[HSE] Ag1 F9 Na2 Rb3 (C2/m, no. 12): maximum absolute site-projected moment within Ag spheres = 0.41 μB, maximum absolute site-projected moment within F spheres = 0.23 μB
[r2SCAN+rVV10] Ba4 Bi1 Se2 (I4_1/amd, no. 141): absolute value of the nuclear quadrupole coupling constant of bismuth = 44.7 MHz, maximum bismuth nuclear quadrupole resonance (NQR) frequency = 7.46 MHz, Vzz(Se) = -3.51 ×10²¹ V/m², Se quadrupolar asymmetry parameter ηQ = 0.10